| crystal | system | theory | remark | ΔE_conv [eV] |
|---|---|---|---|---|
| clean (1̄11) facet of m-HfO₂ | reaction Hf* + 2 GaCl3(g) → [2 Ga in Hf's place, with 2 Cl adsorbed]* + HfCl4(g) at a top Hf atom (originally bonded to 6 O), 1.31 nm² cell | rev-vdW-DF2//r2SCAN+rVV10 | not checked against measurements | -0.53 |